Formula, System, Method, Remark, Bond distance of the new O-Hf bond in the final state [Å]
amorphous HfO2 with 6.7×10¹⁴ OH/cm², "reaction C8H11O3Si* + H2O → C8H12O3Si + OH* at a full inhibitor layer of trimethoxy(phenyl)silane (bound by SiPh(OMe)3 + H* → SiC8H11O2* + CH4O; 2.5 per nm²), A = 1.19 nm² per cell", r²SCAN+rVV10, one patch of a glass that a learned potential made, 2.04